Compound; Case; Method; Remark; Result
bilayer with ZrSe₂ on top of WTe₂; -; r²SCAN+rVV10 with HSE06 band edges; unreliable, as it has next to no gap; CBO (ZrSe₂ − WTe₂) -1.168 eV
Pm-3m LaMg(111) on P6/mmm NdGa2(0001); -; r²SCAN+rVV10; -; "interface separation energy 2.39 J m⁻²; minimum interfacial distance 2.86 Å; Φ(LaMg) − Φ(NdGa₂) -1.88 eV"
ScRh/Si(111) Schottky junction; -; r2SCAN; -; interface energy per unit area 0.24 J m⁻²
MgF₂(101)/CdAs₂(110) interface; -; r²SCAN+rVV10; -; "interface separation energy 0.38 J m⁻²; minimum interfacial distance 2.39 Å; interface dipole (ID) -0.53 eV"
NbB₂/InP(100) Schottky junction; -; r2SCAN; -; interface energy per unit area 1.15 J m⁻²
Sr₂SnS₄(010)/Ba₂HfS₄(001) interface; -; r²SCAN+rVV10; -; "interface separation energy 0.45 J m⁻²; minimum interfacial distance 2.77 Å; interface dipole (ID) -0.04 eV"
TaSi₂(0001)/WS₂(0001) interface; -; r²SCAN+rVV10; -; "minimum interfacial distance 2.57 Å; interface dipole (ID) -0.07 eV"
LaYO₃/Ba₀.₅Pb₀.₅HfO₃ heterojunction, pseudomorphic on Ba₀.₅Pb₀.₅HfO₃(001); -; a dielectric-dependent hybrid + SOC; -; "VBO (LaYO₃ − Ba₀.₅Pb₀.₅HfO₃) -0.231 eV; calculated energy gap of LaYO₃ 6.871 eV; calculated energy gap of Ba₀.₅Pb₀.₅HfO₃ 4.485 eV"
Cu₂ZnSnSe₄(100)/ZnCr₂O₄(100); -; r²SCAN+rVV10 with HSE06 band edges; -; "VBO (Cu₂ZnSnSe₄ − ZnCr₂O₄) 1.80 eV; CBO (Cu₂ZnSnSe₄ − ZnCr₂O₄) -1.70 eV"
Ca₂PI(10-14)/YNiBi(110) interface; -; r²SCAN+rVV10; -; "interface separation energy 0.73 J m⁻²; minimum interfacial distance 2.75 Å; interface dipole (ID) -0.70 eV"
Zn0.8125Mg0.1875Te/GaSb on GaSb(110); -; HSE06 + SOC; -; "VBO (Zn₀.₈₁₂₅Mg₀.₁₈₇₅Te − GaSb) -0.898 eV; calculated energy gap of Zn₀.₈₁₂₅Mg₀.₁₈₇₅Te 2.085 eV; calculated energy gap of GaSb 0.593 eV"
ZrGe₂(010)/hexagonal GaN(11-20) interface; -; r²SCAN+rVV10; -; "minimum interfacial distance 2.17 Å; interface dipole (ID) -0.19 eV"
In(101) on HfSiO4(100) (zircon structure); -; r²SCAN+rVV10 with HSE06 band edges; -; barrier height ΦBn 2.23 eV
crystalline Ti3Tl on amorphous Al2O3 with 2 O/nm² between them; -; r2SCAN; a learned potential made the glass; "vacuum work function of the electrode cleaved from the insulator 3.913 eV; work per unit area to separate the interface without relaxation 2.988 J m⁻²"
AlPSb (Sb fraction 0.25)/SiGe (Ge fraction 0.875) heterojunction, pseudomorphic on Ge(110); -; HSE06 + SOC; this method failed a lab check: barrier for electrons; CBO (Si₀.₁₂₅Ge₀.₈₇₅ − AlP₀.₇₅Sb₀.₂₅) 0.198 eV
substitutional Sn on the Si site at the PtSi(110)/Si(111) interface; 1.3×10¹⁴ per cm²; r2SCAN; "an idealized interface; this method failed its lab check"; "electron SBH 0.36 eV; Schottky barrier height for holes 0.41 eV"